Relaxed structures from a DFT study of a Ge vacancy near the interface of SiO2 on Si0.5Ge0.5(001) strained to Si

They can include metastable forms and reference structures, such as a clean host or a free molecule. Learned potentials proposed many of the starting structures, and made any amorphous part.

A periodic cell (Ge43H6O69Si89, charge +1, net moment 1 μB), relaxed in r2SCAN:
207
Lattice="10.8886 0 0 0 10.8886 0 0.5626 0.159 30.5215" pbc="T T T"
O 3.034 8.147 0.064
O 8.398 2.862 0.407
Si 1.802 7.136 0.5
Si 1.41 1.141 0.642
Si 4.449 4.179 0.604
Si 4.108 9.275 0.608
Si 7.353 1.636 0.784
Si 9.22 9.102 0.825
Si 9.534 3.878 1.047
Si 7.839 7.19 1.183
Si 2.815 5.4 1.818
Ge 5.733 8.091 1.942
Ge 0.287 8.279 1.911
Si 2.909 10.821 1.986
Ge 0.215 2.528 2.128
Ge 5.78 2.879 2.065
Si 8.314 10.851 2.117
Si 8.772 5.53 2.669
Ge 4.232 1.445 3.32
Si 1.513 4.088 3.317
Ge 4.209 6.73 3.299
Si 1.55 9.55 3.438
Si 6.87 9.563 3.431
Ge 9.653 1.271 3.563
Si 7.082 4.155 3.598
Ge 10.698 5.421 4.478
Si 2.857 8.124 4.733
Si 2.847 2.782 4.787
Si 8.291 2.676 4.92
Ge 5.518 5.409 4.86
Si 8.188 8.263 4.884
Ge 0.153 10.784 4.916
Ge 5.483 10.886 4.86
Ge 1.343 6.774 6.014
Ge 1.522 1.38 6.209
Si 4.137 4.077 6.242
Si 9.62 4.082 6.199
Ge 6.92 6.815 6.231
Si 4.112 9.484 6.201
Ge 6.903 1.334 6.271
Si 9.595 9.488 6.268
Si 2.708 5.415 7.538
Ge 11.011 2.76 7.627
Si 8.262 5.394 7.614
Ge 10.988 8.137 7.616
Si 2.805 10.848 7.621
Ge 5.531 2.76 7.66
Ge 5.51 8.223 7.658
Si 8.236 10.845 7.667
Ge 4.142 1.339 9.016
Ge 9.591 1.362 9.039
Si 1.496 4.072 9.037
Si 6.934 4.084 9.048
Ge 4.084 6.784 8.992
Ge 9.604 6.751 9.024
Si 1.467 9.508 9.016
Si 6.913 9.52 9.068
Si 2.839 2.734 10.439
Ge 5.514 5.408 10.429
Si 8.258 8.141 10.407
Si 2.796 8.199 10.44
Ge 10.975 10.836 10.447
Si 8.255 2.749 10.469
Ge 10.988 5.368 10.451
Ge 5.509 10.881 10.459
Ge 1.51 1.341 11.838
Ge 1.493 6.767 11.84
Ge 6.932 6.793 11.849
Si 9.554 9.473 11.807
Si 4.121 9.55 11.849
Ge 6.875 1.393 11.875
Si 4.172 4.058 11.858
Si 9.615 4.055 11.88
Ge 10.915 8.11 13.206
Ge 5.535 8.229 13.202
Si 8.176 10.791 13.173
Ge 11.02 2.711 13.261
Si 2.867 5.404 13.252
Si 8.279 5.401 13.275
Si 2.816 10.876 13.314
Ge 5.515 2.785 13.371
Ge 9.557 1.233 14.503
Si 1.548 4.062 14.643
Ge 4.224 6.834 14.631
Si 1.417 9.429 14.556
Si 6.973 4.136 14.746
Ge 9.587 6.769 14.747
Si 6.868 9.525 14.671
Ge 4.126 1.378 14.817
Si 10.891 10.708 15.862
Si 8.329 2.646 15.966
Si 2.764 8.158 15.972
Ge 11.081 5.374 16.077
Ge 5.776 5.699 16.13
Si 8.219 8.222 16.082
Si 2.982 2.985 16.211
Ge 5.57 10.871 16.18
O 1.037 0.884 16.555
Si 10.037 3.599 17.24
Si 7.27 1.154 17.426
Si 4.192 4.585 17.363
Si 1.784 6.566 17.39
Si 3.938 9.585 17.376
Si 9.396 9.738 17.373
Si 0.764 1.992 17.71
O 2.258 2.644 17.697
Ge 6.91 7.167 17.787
O 3.021 5.617 17.9
O 8.369 10.916 17.908
H 3.016 10.543 18.049
O 4.972 3.954 18.644
H 9.61 3.999 18.591
O 6.764 1.992 18.729
O 1.066 7.191 18.708
O 9.953 8.942 18.694
Si 5.31 8.539 18.91
O 11.184 1.191 19.031
Si 6.284 3.389 19.398
O 7.511 4.46 19.413
O 9.561 6.397 19.476
Si 10.6 7.653 19.452
Si 7.982 6.005 19.672
O 5.925 9.831 19.738
O 4.742 7.508 20.061
Si 10.914 1.223 20.624
O 5.827 3.105 20.903
O 11.013 8.127 20.939
O 9.325 1.169 20.987
O 0.673 2.588 21.161
Si 5.639 10.394 21.24
O 0.697 10.761 21.232
O 4.646 0.774 21.288
O 7.719 6.289 21.262
O 3.25 2.943 21.562
Si 4.554 7.657 21.672
Si 4.711 2.32 21.766
O 1.595 4.954 21.889
Si 10.929 9.433 21.892
O 7.039 10.883 21.854
O 3.029 7.258 22.026
Si 8.592 0.261 22.127
Si 1.766 3.336 22.076
O 4.933 9.186 22.068
O 9.356 9.723 22.173
O 5.507 6.661 22.505
Si 7 6.09 22.71
Si 2.31 6.055 22.833
O 6.954 4.539 23.19
O 5.223 2.479 23.295
O 0.803 9.153 23.279
O 8.736 1.011 23.545
O 1.464 2.84 23.585
O 3.431 5.228 23.662
O 1.287 6.659 23.917
O 7.713 6.945 23.889
Si 6.18 3.474 24.147
H 1.875 3.283 24.332
Si 0.664 8.049 24.446
O 10.013 7.782 24.771
Si 8.123 1.23 25.015
O 7.203 2.562 25.006
O 5.273 4.302 25.205
Si 3.902 5.146 25.195
Si 8.597 7.204 25.219
O 7.262 10.797 25.435
O 4.134 6.622 25.804
O 1.407 8.567 25.765
O 9.367 1.471 26.024
O 2.69 4.361 25.95
O 8.776 5.792 26.018
O 7.96 8.328 26.208
O 5.47 8.909 26.277
Si 6.947 9.57 26.45
H 2.795 10.599 26.379
O 0.822 2.652 26.735
Si 4.592 7.7 26.924
Si 2.145 9.405 26.927
Si 10.196 2.225 27.178
Si 2.079 3.553 27.208
Si 9.053 5.2 27.5
O 9.415 3.61 27.55
O 3.274 8.402 27.562
O 3.262 2.625 27.801
O 5.429 4.187 27.93
O 7.062 10.21 27.949
O 5.468 6.875 28.025
O 1.045 9.874 28.028
O 10.316 6.031 28.128
O 5.508 1.48 28.248
O 10.348 1.144 28.398
O 1.639 4.587 28.363
O 7.71 5.452 28.37
Si 4.697 2.852 28.502
Si 6.117 5.505 28.6
Si 6.322 0.297 29.003
Si 0.628 5.586 29.122
Si 11.021 10.706 29.065
O 1.529 6.811 29.689
O 9.927 9.7 29.749
O 7.399 1.056 29.946
O 5.298 10.276 29.88
O 4.523 3.151 30.095
H 2.55 2.216 30.182
O 5.819 5.439 30.204
O 1.025 0.262 30.339
O 10.82 4.824 30.356
H 8.333 6.611 30.417

A periodic cell (Ge43H6O69Si89), relaxed in r2SCAN:
207
Lattice="10.8886 0 0 0 10.8886 0 0.5626 0.159 30.5215" pbc="T T T"
O 2.942 8.186 0.115
O 8.377 2.822 0.389
Si 4.466 4.166 0.622
Si 1.726 7.16 0.597
Si 4.058 9.29 0.615
Si 1.423 1.196 0.664
Si 7.345 1.596 0.802
Si 9.342 9.078 0.904
Si 9.494 3.855 1.043
Si 7.849 7.22 1.185
Si 2.819 5.393 1.808
Ge 5.717 8.095 1.921
Si 2.901 10.85 1.999
Ge 5.775 2.847 2.083
Si 8.338 10.827 2.128
Ge 0.174 2.525 2.152
Ge 0.181 8.02 2.2
Si 8.718 5.503 2.651
Ge 4.217 1.448 3.332
Si 1.501 4.101 3.302
Ge 4.202 6.736 3.296
Si 1.544 9.539 3.381
Si 6.858 9.566 3.417
Ge 9.631 1.267 3.594
Si 7.059 4.13 3.591
Ge 10.66 5.494 4.382
Si 2.855 8.152 4.717
Si 2.832 2.799 4.786
Ge 5.517 5.414 4.848
Si 8.29 2.692 4.937
Si 8.201 8.285 4.869
Ge 0.179 10.779 4.896
Ge 5.482 10.888 4.862
Ge 1.342 6.775 5.978
Ge 1.521 1.384 6.206
Si 4.134 4.09 6.237
Si 9.647 4.115 6.166
Ge 6.938 6.814 6.21
Si 4.115 9.48 6.2
Ge 6.903 1.338 6.273
Si 9.613 9.503 6.259
Si 2.703 5.431 7.523
Ge 11.007 2.774 7.61
Si 8.275 5.393 7.596
Ge 11.002 8.136 7.597
Ge 5.527 8.22 7.641
Si 2.808 10.849 7.614
Ge 5.528 2.768 7.652
Si 8.244 10.849 7.659
Ge 4.142 1.343 9.009
Ge 9.597 1.371 9.029
Si 1.499 4.078 9.024
Si 6.94 4.091 9.034
Ge 4.091 6.788 8.979
Ge 9.61 6.757 9.01
Si 1.467 9.511 9.008
Si 6.922 9.52 9.06
Si 2.84 2.74 10.427
Ge 5.519 5.412 10.417
Ge 10.99 5.372 10.438
Si 8.266 8.143 10.398
Si 2.803 8.203 10.426
Ge 10.977 10.84 10.437
Ge 5.514 10.882 10.444
Si 8.258 2.754 10.456
Ge 1.513 1.345 11.828
Si 4.176 4.061 11.847
Ge 1.497 6.771 11.827
Ge 6.937 6.794 11.838
Si 9.558 9.477 11.8
Si 4.125 9.554 11.838
Ge 6.879 1.395 11.863
Si 9.618 4.06 11.869
Ge 11.023 2.714 13.248
Si 2.869 5.406 13.239
Ge 10.921 8.112 13.195
Ge 5.539 8.231 13.188
Si 8.18 10.793 13.165
Si 8.283 5.404 13.265
Si 2.819 10.879 13.303
Ge 5.518 2.785 13.359
Ge 9.562 1.236 14.495
Si 1.42 9.433 14.547
Si 1.549 4.064 14.632
Ge 4.226 6.838 14.619
Si 6.976 4.136 14.734
Ge 9.59 6.772 14.736
Si 6.869 9.526 14.661
Ge 4.128 1.38 14.808
Si 10.893 10.708 15.854
Si 8.33 2.646 15.957
Si 2.766 8.159 15.964
Ge 11.083 5.376 16.067
Ge 5.776 5.697 16.117
Si 8.219 8.221 16.072
Si 2.982 2.986 16.2
Ge 5.571 10.872 16.172
O 1.038 0.874 16.565
Si 10.037 3.601 17.229
Si 7.272 1.153 17.416
Si 4.193 4.585 17.351
Si 1.786 6.565 17.379
Si 3.943 9.582 17.371
Si 9.395 9.736 17.36
Si 0.764 1.996 17.704
O 2.258 2.647 17.691
Ge 6.91 7.162 17.778
O 3.023 5.617 17.895
O 8.371 10.916 17.904
H 3.023 10.536 18.053
O 4.972 3.954 18.636
H 9.614 3.998 18.583
O 6.764 1.989 18.724
O 1.068 7.188 18.7
O 9.953 8.94 18.685
Si 5.312 8.532 18.904
O 11.185 1.209 19.036
Si 6.282 3.386 19.388
O 7.509 4.456 19.412
Si 10.599 7.651 19.439
O 9.56 6.394 19.47
Si 7.98 6.004 19.666
O 5.931 9.821 19.738
O 4.746 7.503 20.061
Si 10.912 1.223 20.625
O 5.823 3.101 20.894
O 11.013 8.121 20.928
O 9.323 1.168 20.991
O 0.67 2.58 21.184
Si 5.642 10.386 21.237
O 0.694 10.756 21.223
O 4.648 0.766 21.284
O 7.724 6.282 21.26
O 3.25 2.928 21.57
Si 4.56 7.649 21.672
Si 4.715 2.312 21.763
O 1.605 4.944 21.89
Si 10.927 9.426 21.881
O 7.039 10.879 21.855
O 3.036 7.25 22.029
Si 8.592 0.255 22.129
Si 1.771 3.328 22.09
O 4.936 9.18 22.069
O 9.354 9.715 22.162
O 5.515 6.656 22.506
Si 7.01 6.084 22.711
Si 2.313 6.049 22.836
O 6.959 4.532 23.188
O 5.234 2.469 23.289
O 0.802 9.148 23.266
O 8.739 0.995 23.549
O 1.473 2.841 23.601
O 3.43 5.226 23.673
O 1.273 6.653 23.902
O 7.728 6.937 23.887
Si 6.185 3.466 24.146
H 1.881 3.283 24.351
Si 0.667 8.048 24.439
O 10.017 7.793 24.778
Si 8.133 1.223 25.024
O 7.208 2.553 25.001
O 5.274 4.29 25.2
Si 3.904 5.138 25.207
Si 8.605 7.2 25.224
O 7.272 10.791 25.448
O 1.439 8.563 25.738
O 4.144 6.614 25.809
O 9.384 1.48 26.016
O 2.694 4.353 25.96
O 8.792 5.788 26.017
O 7.956 8.32 26.207
O 5.468 8.9 26.279
H 2.813 10.59 26.388
Si 6.945 9.562 26.462
O 0.822 2.67 26.771
Si 4.592 7.692 26.936
Si 2.148 9.399 26.925
Si 10.195 2.223 27.196
Si 2.083 3.572 27.242
Si 9.058 5.199 27.508
O 9.402 3.605 27.552
O 3.269 8.389 27.564
O 3.26 2.636 27.829
O 5.432 4.184 27.927
O 5.465 6.869 28.036
O 1.016 9.864 27.986
O 7.053 10.195 27.959
O 10.317 6.029 28.134
O 5.51 1.468 28.232
O 10.329 1.127 28.396
O 1.661 4.637 28.373
O 7.708 5.458 28.359
Si 4.71 2.845 28.51
Si 6.118 5.499 28.611
Si 6.294 0.275 29.012
Si 11.055 10.712 29.07
Si 0.617 5.596 29.156
O 1.466 6.83 29.763
O 10.012 9.717 29.822
O 5.242 10.251 29.848
O 7.36 1.016 29.973
O 4.571 3.131 30.1
O 1.157 0.331 30.231
O 5.834 5.425 30.211
H 2.557 2.374 30.305
O 10.795 4.766 30.333
H 8.336 6.649 30.412

A periodic cell (Ge43H6O69Si89, charge -2), relaxed in r2SCAN:
207
Lattice="10.8886 0 0 0 10.8886 0 0.5626 0.159 30.5215" pbc="T T T"
O 2.889 8.174 0.105
O 8.355 2.622 0.239
Si 1.728 7.095 0.595
Si 3.956 9.317 0.648
Si 4.434 4.14 0.67
Si 1.345 1.255 0.773
Si 7.285 1.501 0.814
Si 9.416 3.736 0.855
Si 7.598 7.294 0.911
Si 9.21 9.068 0.881
Si 2.793 5.383 1.863
Ge 5.643 8.193 1.966
Ge 5.739 2.793 2.108
Si 8.426 5.434 2.132
Ge 0.189 8.111 2.076
Si 2.81 10.854 2.057
Ge 0.102 2.653 2.212
Si 8.314 10.816 2.193
Ge 4.171 6.771 3.334
Ge 4.151 1.449 3.401
Si 1.283 4.359 3.396
Si 1.519 9.503 3.494
Si 6.94 9.479 3.519
Ge 9.612 1.313 3.632
Si 7.055 4.13 3.551
Ge 10.164 6.333 3.606
Si 2.72 2.923 4.805
Ge 5.548 5.436 4.84
Si 8.467 8.02 4.831
Si 2.801 8.077 4.851
Ge 0.142 10.798 4.942
Ge 5.524 10.884 4.904
Si 8.389 2.838 4.991
Ge 1.25 6.526 5.991
Si 9.831 4.338 6.103
Ge 1.501 1.422 6.24
Ge 6.971 1.403 6.245
Ge 6.987 6.799 6.25
Si 4.117 9.48 6.21
Si 4.142 4.127 6.251
Si 9.631 9.45 6.3
Ge 5.554 2.778 7.641
Ge 10.973 2.838 7.607
Si 8.321 5.344 7.602
Si 2.771 5.488 7.59
Ge 0.206 8.095 7.598
Ge 5.564 8.213 7.632
Si 2.815 10.863 7.616
Si 8.279 10.857 7.647
Ge 4.158 1.363 9.007
Ge 9.63 1.381 9.033
Si 1.536 4.085 9.027
Ge 4.16 6.802 9.033
Ge 9.625 6.774 9.003
Si 1.483 9.513 9.025
Si 6.963 4.098 9.051
Si 6.938 9.541 9.054
Si 2.861 2.75 10.438
Ge 11.011 5.384 10.428
Si 2.842 8.22 10.441
Si 8.289 8.161 10.394
Ge 11.003 10.847 10.449
Ge 5.534 10.894 10.44
Si 8.28 2.751 10.461
Ge 5.57 5.419 10.455
Ge 1.541 1.35 11.843
Ge 1.52 6.778 11.826
Si 9.581 9.487 11.807
Ge 6.899 1.399 11.872
Si 4.199 4.074 11.862
Si 9.646 4.069 11.867
Ge 6.984 6.806 11.859
Si 4.153 9.574 11.853
Si 2.885 5.414 13.249
Ge 10.945 8.117 13.199
Ge 5.571 8.244 13.194
Si 8.205 10.802 13.176
Ge 11.05 2.728 13.253
Si 8.325 5.411 13.279
Si 2.845 10.889 13.32
Ge 5.541 2.792 13.367
Ge 9.592 1.247 14.504
Si 1.571 4.073 14.649
Ge 4.248 6.852 14.618
Si 1.44 9.441 14.554
Si 7.005 4.141 14.735
Si 6.896 9.534 14.672
Ge 4.153 1.394 14.824
Ge 9.627 6.776 14.751
Si 10.917 10.713 15.863
Si 8.354 2.653 15.969
Si 2.784 8.164 15.971
Ge 11.11 5.381 16.094
Ge 5.797 5.702 16.112
Si 8.248 8.227 16.08
Si 3.004 2.994 16.215
Ge 5.599 10.882 16.184
O 1.064 0.86 16.605
Si 10.061 3.602 17.248
Si 7.302 1.156 17.424
Si 4.218 4.596 17.353
Si 1.817 6.57 17.392
Si 3.965 9.589 17.371
Si 9.419 9.742 17.367
Si 0.789 2 17.719
O 2.281 2.652 17.715
Ge 6.928 7.169 17.775
O 3.058 5.63 17.923
O 8.4 10.921 17.93
H 3.059 10.533 18.087
O 5 3.962 18.643
H 9.646 3.979 18.613
O 6.799 1.993 18.743
O 1.104 7.196 18.724
O 9.984 8.953 18.706
Si 5.33 8.533 18.895
O 11.221 1.221 19.069
Si 6.31 3.394 19.386
O 7.535 4.465 19.438
Si 10.629 7.657 19.442
O 9.588 6.402 19.481
Si 8 6.022 19.654
O 5.938 9.823 19.751
O 4.755 7.512 20.064
Si 10.924 1.227 20.647
O 5.84 3.103 20.895
O 11.042 8.118 20.943
O 9.332 1.163 21.008
O 0.664 2.585 21.228
Si 5.642 10.389 21.24
O 4.651 0.774 21.302
O 7.745 6.314 21.253
O 0.7 10.761 21.261
O 3.257 2.949 21.549
Si 4.57 7.653 21.668
Si 4.722 2.328 21.754
O 1.595 4.951 21.94
Si 10.933 9.418 21.894
O 7.039 10.88 21.866
O 3.047 7.251 22.035
Si 8.597 0.237 22.129
Si 1.785 3.331 22.109
O 4.936 9.185 22.079
O 9.352 9.693 22.149
O 5.529 6.659 22.502
Si 7.028 6.094 22.694
Si 2.337 6.056 22.861
O 6.999 4.534 23.155
O 5.228 2.503 23.286
O 0.788 9.143 23.293
O 8.751 0.947 23.563
O 1.534 2.818 23.617
O 3.474 5.224 23.656
O 7.73 6.945 23.882
O 1.339 6.677 23.962
Si 6.22 3.479 24.122
H 1.977 3.237 24.364
Si 0.673 8.055 24.48
O 10.027 7.747 24.788
Si 8.12 1.19 25.025
O 7.227 2.542 24.966
O 5.349 4.335 25.182
Si 3.929 5.095 25.195
Si 8.595 7.193 25.231
O 7.222 10.781 25.445
O 1.389 8.617 25.792
O 2.757 4.184 25.857
O 4.066 6.556 25.853
O 9.363 1.432 26.023
O 8.75 5.782 26.02
O 7.954 8.333 26.194
O 5.444 8.827 26.222
H 2.832 10.591 26.412
Si 6.896 9.538 26.451
O 0.802 2.639 26.736
Si 4.565 7.653 26.943
Si 2.15 9.421 26.976
Si 10.181 2.199 27.188
Si 2.076 3.532 27.182
O 9.385 3.585 27.497
Si 9.016 5.171 27.507
O 3.263 8.38 27.572
O 3.195 2.598 27.869
O 5.337 4.169 27.925
O 6.941 10.153 27.947
O 5.456 6.843 28.029
O 10.254 6.017 28.149
O 1.077 9.915 28.075
O 5.472 1.464 28.245
O 1.674 4.742 28.154
O 7.651 5.365 28.338
O 10.322 1.12 28.389
Si 4.649 2.824 28.546
Si 6.067 5.456 28.625
Si 6.191 0.225 29.028
Si 0.608 5.527 29.093
Si 11.041 10.737 29.132
O 1.421 6.732 29.789
O 9.985 9.707 29.802
O 5.089 10.232 29.815
O 7.274 0.87 30.017
H 7.978 7.136 29.992
O 4.524 3.118 30.125
O 10.86 4.472 30.116
O 5.794 5.388 30.216
H 2.515 2.353 30.349
O 1.037 0.388 30.35

A periodic cell (Ge43H6O69Si89, charge -4), relaxed in r2SCAN:
207
Lattice="10.8886 0 0 0 10.8886 0 0.5626 0.159 30.5215" pbc="T T T"
O 2.87 8.146 0.156
O 8.392 2.651 0.302
Si 4.438 4.138 0.703
Si 1.717 7.059 0.677
Si 3.943 9.298 0.688
Si 1.342 1.282 0.803
Si 7.306 1.526 0.849
Si 7.56 7.331 0.845
Si 9.194 9.077 0.85
Si 9.452 3.773 0.929
Si 2.799 5.326 1.922
Ge 5.638 8.2 1.993
Ge 5.746 2.784 2.137
Si 8.403 5.517 2.118
Ge 0.137 8.14 2.085
Si 2.809 10.856 2.064
Si 8.307 10.808 2.201
Ge 0.149 2.688 2.28
Ge 4.175 6.755 3.346
Ge 4.205 1.375 3.422
Si 7.068 4.158 3.541
Si 1.512 9.499 3.493
Si 6.879 9.533 3.543
Ge 9.624 1.309 3.629
Si 1.426 4.282 3.57
Ge 9.932 6.585 3.698
Si 2.836 2.81 4.77
Si 2.742 8.01 4.843
Si 8.352 8.128 4.776
Ge 5.547 5.42 4.859
Ge 5.502 10.856 4.948
Si 8.418 2.86 4.976
Ge 0.139 10.787 4.955
Ge 1.105 6.316 5.806
Si 9.891 4.333 6.101
Ge 1.535 1.396 6.235
Ge 6.991 1.413 6.236
Ge 6.986 6.812 6.24
Si 4.074 9.419 6.206
Si 4.155 4.074 6.257
Si 9.604 9.437 6.293
Si 2.734 5.458 7.519
Ge 0.212 8.03 7.507
Ge 5.578 2.76 7.65
Ge 10.986 2.801 7.604
Si 8.339 5.344 7.57
Ge 5.54 8.181 7.634
Si 2.804 10.813 7.617
Si 8.28 10.852 7.636
Ge 4.164 1.327 8.992
Ge 9.642 1.349 9.037
Si 1.553 4.06 9.006
Si 6.987 4.092 9.037
Ge 4.13 6.745 9.004
Ge 9.636 6.769 8.98
Si 1.453 9.457 8.995
Si 6.933 9.524 9.035
Si 2.869 2.725 10.421
Si 8.294 2.735 10.449
Ge 5.574 5.399 10.443
Ge 11.016 5.362 10.406
Si 8.293 8.145 10.372
Si 2.83 8.182 10.412
Ge 11.011 10.805 10.449
Ge 5.537 10.866 10.436
Ge 1.541 1.332 11.829
Ge 1.512 6.758 11.818
Ge 6.985 6.794 11.842
Si 4.137 9.547 11.826
Si 9.574 9.469 11.801
Ge 6.898 1.389 11.86
Si 4.199 4.056 11.85
Si 9.648 4.06 11.857
Ge 11.058 2.722 13.24
Si 2.883 5.396 13.234
Ge 10.94 8.103 13.196
Ge 5.567 8.236 13.178
Si 8.202 10.792 13.165
Si 8.321 5.401 13.263
Si 2.843 10.864 13.303
Ge 5.535 2.781 13.365
Ge 9.6 1.233 14.491
Si 1.574 4.065 14.647
Ge 4.246 6.838 14.607
Si 1.441 9.427 14.551
Si 7.007 4.13 14.725
Si 6.891 9.527 14.665
Ge 4.144 1.376 14.82
Ge 9.622 6.76 14.751
Si 10.912 10.693 15.855
Si 8.358 2.637 15.954
Si 2.787 8.154 15.965
Ge 11.116 5.375 16.093
Ge 5.801 5.689 16.103
Si 8.248 8.223 16.07
Si 3.007 2.987 16.207
Ge 5.603 10.876 16.183
O 1.058 0.829 16.623
Si 10.06 3.59 17.234
Si 4.218 4.593 17.345
Si 7.31 1.147 17.417
Si 1.825 6.56 17.387
Si 3.968 9.579 17.366
Si 9.411 9.736 17.356
Si 0.786 1.993 17.708
O 2.28 2.64 17.711
Ge 6.928 7.162 17.765
O 3.066 5.625 17.941
O 8.402 10.914 17.953
H 3.071 10.509 18.114
O 5.002 3.96 18.647
H 9.648 3.956 18.606
O 6.812 1.993 18.744
O 1.111 7.187 18.729
O 9.982 8.948 18.705
Si 5.336 8.526 18.888
O 11.232 1.24 19.084
Si 6.316 3.392 19.378
Si 10.632 7.653 19.431
O 7.538 4.466 19.459
O 9.593 6.397 19.492
Si 7.999 6.029 19.648
O 5.935 9.818 19.76
O 4.768 7.511 20.078
Si 10.929 1.234 20.652
O 5.847 3.097 20.892
O 11.046 8.119 20.938
O 9.338 1.169 21.023
Si 5.646 10.386 21.243
O 4.656 0.772 21.322
O 0.667 2.583 21.262
O 7.752 6.325 21.259
O 0.703 10.765 21.262
O 3.264 2.949 21.558
Si 4.582 7.655 21.676
Si 4.733 2.331 21.757
Si 10.939 9.417 21.886
O 7.045 10.878 21.87
O 1.605 4.952 21.951
O 3.058 7.255 22.048
Si 8.601 0.236 22.135
Si 1.796 3.333 22.125
O 4.943 9.187 22.093
O 9.36 9.694 22.154
O 5.539 6.666 22.52
Si 7.044 6.105 22.699
Si 2.344 6.062 22.871
O 7.016 4.542 23.158
O 5.237 2.518 23.289
O 0.804 9.147 23.282
O 8.749 0.94 23.573
O 1.558 2.828 23.639
O 3.48 5.233 23.668
O 7.747 6.952 23.891
O 1.334 6.681 23.962
Si 6.232 3.492 24.125
H 1.996 3.253 24.385
Si 0.685 8.07 24.479
O 10.034 7.785 24.788
Si 8.128 1.198 25.039
O 7.235 2.55 24.965
O 5.366 4.357 25.18
Si 3.944 5.113 25.207
Si 8.61 7.215 25.242
O 7.228 10.795 25.471
O 4.081 6.581 25.847
O 1.417 8.63 25.779
O 2.777 4.204 25.872
O 9.381 1.452 26.016
O 8.789 5.81 26.03
O 7.963 8.352 26.201
O 5.455 8.839 26.256
H 2.854 10.594 26.426
Si 6.905 9.554 26.488
O 0.818 2.668 26.711
Si 4.572 7.659 26.966
Si 2.156 9.43 26.987
Si 10.203 2.226 27.183
Si 2.088 3.55 27.198
O 9.401 3.607 27.479
Si 9.036 5.193 27.524
O 3.261 8.381 27.581
O 3.2 2.607 27.875
O 5.349 4.155 27.928
O 5.451 6.826 28.037
O 6.958 10.168 27.977
O 1.06 9.928 28.051
O 1.671 4.757 28.159
O 10.265 6.028 28.182
O 5.452 1.441 28.258
O 7.652 5.37 28.319
O 10.353 1.16 28.379
Si 4.655 2.816 28.569
Si 6.074 5.442 28.642
Si 6.194 0.228 29.073
Si 0.617 5.526 29.136
Si 11.054 10.769 29.135
O 1.436 6.72 29.828
O 9.956 9.779 29.775
O 5.108 10.205 29.842
H 7.818 7.284 29.921
O 7.276 0.923 30.025
O 4.54 3.115 30.136
O 10.872 4.453 30.133
O 5.818 5.366 30.225
O 1.093 0.406 30.315
H 2.513 2.391 30.388
